Compound  Symmetry  System  Method  Result
TaWV2C4  P2/m  -  HISS+SOC  DOS near E_F (about ±0.2 eV) 0.314 states/eV per atom
AcZn₂PN₄  I-42m, tetragonal  +1.5% biaxial strain in the (100) plane  HSE06+BSE  refractive index at λ = 589 nm from the Bethe–Salpeter equation 2.568